DFT results

Within SOGGA, CuC3NH4I in P-1 (remark: doubtful: it includes the strain energy of another functional's geometry) is found to have a formation energy of -0.14 eV per atom.
Within HSE06, Sc2RuAl3 in P63/mmc, no. 194 (remark: doubtful: it includes the strain energy of another functional's geometry) is found to have a formation energy of -0.75 eV per atom.